First-principles data

formula & space group & method & net magnetic moment μ [μB per atom] \\
\hline
TlCu(CN)$_{2}$ & P2$_{1}$/c, #14 & HSE06 & 0.0 \\
BaNi$_{4}$Ge$_{4}$ & I4/m, #87 & r2SCAN & 0.0 \\